First-principles data

HSE06@PBE gives a neutral selenium-on-indium antisite defect ($\mathrm{Se_{In}}$) in monoclinic Ag$_2$InGaSe$_4$ in C2, monoclinic (+2.4% biaxial strain in the (110) plane, 32-atom supercell) a net spin moment of the cell of 0.999 μB and a largest spin moment on one atom of 0.122 μB. PET-MAD-S 1.6 (machine-learned potential) predicts that trigonal InGaSb$_2$ in P3m1, trigonal has a lowest optical phonon at the zone centre (negative if imaginary) of 40.79 cm⁻¹. DFT-LDA predicts that a neutral N vacancy (site 5 of 6) in InGa3Al2N6 in Cm (36-atom cell, from the pure elements) has a defect formation energy of 3.9 eV. DFT-LDA predicts that the (11$\bar{2}$0) surface of rhombohedral AsP in R3m, rhombohedral (16.3 Å thick film) (remark: doubtful: it includes the strain energy of another functional's geometry) has a surface energy of 0.8 J/m². DFT-LDA predicts that tetragonal PtNi$_3$Al$_4$ in P4/mmm, tetragonal has a calculated band gap of 0.0 eV. DFT (PBE) gives a neutral vacancy on the tellurium sublattice ($\mathrm{V_{Te}}$) (site 1 of 2) in mitrofanovite Pt$_3$Te$_4$ (simulation box of 28 atoms) a mean outward shift of the defect site's first shell of neighbours of 0.080 Å and a largest shift of a host atom of 0.297 Å. PBE+D3(BJ) predicts that cubic Mg$_2$AuCd in Fm$\bar{3}$m, cubic has a density of states within about 0.2 eV of the Fermi level of 0.268 states/eV per atom and a mean Fermi velocity of 13.22 10⁵ m/s. PET-OMat-S (machine-learned potential) predicts that an indium dopant on a silicon site ($\mathrm{In_{Si}}$) in hexagonal ZrBeSi in P6$_3$/mmc, hexagonal (1-in-8 replacement) has a substitution energy of 2.3 eV. PBE+D3(BJ) predicts that the (11$\bar{2}$0) surface of rhombohedral BeGeAs$_2$ in R3m, rhombohedral (7.6 Å thick film) has an electron affinity of 4.7 eV. AM05 predicts that a bismuth dopant on a silicon site ($\mathrm{Bi_{Si}}$) in orthorhombic Ni$_4$GeSi in Pmn2$_1$, orthorhombic (1-in-4 replacement) (remark: doubtful: it includes the strain energy of another functional's geometry) has a substitution energy of 3.6 eV. DFT (PBE) gives the (110) surface of orthorhombic MnZnPd$_2$ in Pmmm, orthorhombic (4.5 Å thick film) a net moment of 1.1 μB per atom. DFT (PBEsol) predicts that the (100) surface of monoclinic Ti$_2$SiGe$_3$ in C2, monoclinic (4.3 Å thick film) has a work function of 4.5 eV. MACE-MPA-0+D3(BJ) (machine-learned potential) gives Ge3SiO8 in C2/m a volume of 9 Å³ per atom. DFT (PBE) predicts that the (0001) surface of MgAl2 in P-3m1 (21.5 Å film) has a density of states within about 0.2 eV of the Fermi level of 0.430 states/eV per atom. DFT (PBE) gives orthorhombic Cs$_2$S$_3$ in Cmc2$_1$, orthorhombic a calculated widest gap near the Fermi level of 1.395 eV and a calculated gap between filled and empty levels of 1.395 eV. DFT (PBEsol) predicts that the (100) surface of tetragonal Ga$_2$AlPAs$_2$ in I$\bar{4}$m2, tetragonal (5.9 Å thick film) has an ionization potential of 5.2 eV. DFT-LDA gives Li4C2P3N in Amm2 (remark: doubtful: it includes the strain energy of another functional's geometry) an energy of formation of -0.1 eV per atom. HSE06@PBE predicts that the (11$\bar{2}$0) surface of trigonal LaYO$_3$ in P3m1, trigonal (3.8 Å thick film) has an electron affinity of 1.2 eV. DFT (PBEsol) predicts that Sb substituting for Ti in RbKTiCl6 in F-43m (1 in 4) has a net spin moment of the cell of 1 μB and a largest spin moment on one atom of 0.192 μB. DFT (PBEsol) gives a sulfur dopant on a tellurium site ($\mathrm{S_{Te}}$) in NiAs-type ScTe (5.56% S-doped, under +1% (0001) epitaxial strain) a lattice constant a of 4.083 Å, a lattice constant c of 6.784 Å, a mean distance from the doped site to its 6 nearest neighbours of 2.659 Å and a change in volume per atom of -1.115 %. DFT (PBE) gives a neutral vacancy on the silver sublattice ($\mathrm{V_{Ag}}$) in 3R-AgNiO$_2$ in R$\bar{3}$m, rhombohedral (vs. pure elements, 28 atoms/cell) a defect formation energy of 0.3 eV. DFT (PBE) predicts that triclinic SnSiGeO$_6$ in P1, triclinic (remark: doubtful) has a hole mass (harmonic mean over directions) of 3.921 m_e. r2SCAN meta-GGA gives orthorhombic Sn$_2$SiGeO$_8$ in Immm, orthorhombic a hole mass (harmonic mean over directions) of 1.373 m_e and an energy of mixing from SnGeO4 and SnSiO4 in the Cmmm structure of 3.340 meV/atom. HSE06 hybrid DFT gives the (010) surface of cotunnite PbF$_2$ (7.8 Å thick film) an electron affinity of 2.0 eV.